Computed values

| formula | system | functional | shortest F–Se separation, defect charge +1 [angstrom] | shortest F–Zn separation, defect charge -1 [angstrom] |
|---|---|---|---|---|
| ZnSe | F_i | DD-RSH-CAM | 1.94 | 2.19 |